First-principles data

When Ba incorporated on the Rb sublattice in TiCu2Rb2S4 (space group P42/mcm) is calculated with r2SCAN with HSE06 band edges (remark: further charges may be stable), the trap level Et − Ev (+/0) is 2.02 eV and the donor ionization energy (+/0) is 0.62 eV.

When In incorporated on the Ga sublattice next to the O self-interstitial in β-gallium(III) oxide (space group C2/m) is calculated with HSE06 (remark: the host may rearrange around In_Ga–O_i(+2)), the trap level Et − Ev (2+/+) is 0.67 eV and the trap depth Ec − Et (2+/+) is 3.52 eV.